Within HLE17, monoclinic BiIn2S3SeY [Pm] is found to have a hole conductivity effective mass (directional harmonic mean) of 0.608 m_0.